| Compound | Theory | Vertical distance across the interface [Å] |
|---|---|---|
| Zn(0001) on LiTaO3(11−20) (lithium niobate structure) | r²SCAN+rVV10 | 2.39 |